{"formula": "low-density a-InGaZnO4 model with ρ = 5.53 g·cm⁻³", "case": "H atom (neighbours In at 1.82 Å (which has 3 O); nearest O at 2.70 and 2.77 Å) at an O vacancy holding one H (charge -1; as H on metal; the missing O was bonded to 4 In; nearest metals In at 1.9 Å, In at 2.0 Å, In at 2.5 Å, In at 2.7 Å and Ga at 3.6 Å)", "xc": "r²SCAN", "remark": "such values missed their lab check, which had only other elements; a learned potential made the glass; metals trap two of the electrons, and in HSE06 such forms are almost never as stable as charge +1; includes a lasting rearrangement of the glass", "quadrupole coupling C_Q of ²H [MHz]": 0.045, "field-gradient asymmetry η": 0.07}